compound & space group & method & imaginary refractive index k of the film at 365 nm & film refractive index at 365 nm \\
\hline
tetragonal Ni2MgTb2 & P4/mbm & r2SCAN+rVV10, with independent particles & 2.85 & 1.51 \\
tetragonal La5Si3O & I4/mcm & r2SCAN, with independent particles & 2.24 & 2.19 \\
calcite-type ScBO3 & - & r2SCAN with the gap of HSE06, with independent particles & 0.00 & 1.89 \\
TiSe2 & Fd-3m & r2SCAN+rVV10, with independent particles & 1.75 & 3.22 \\
pyrochlore Ti2La2O7 & Fd-3m & r2SCAN with the gap of HSE06, with independent particles & 0.00 & 2.47 \\
orthorhombic CoTaSi & Pnma & r2SCAN, with independent particles & 2.49 & 2.78 \\
tetragonal TaTiCrO6 & P42nm & r2SCAN+U with the gap of HSE06, with independent particles & 0.00 & 2.58 \\
monoclinic CoSc2GeSi & C2/m & r2SCAN, with independent particles & 2.20 & 2.59 \\